DFT results

With HSE06 hybrid DFT, we obtain for TaAlSi in P3112 (remark: without LO-TO splitting) a highest zone-center phonon of 386 cm-1.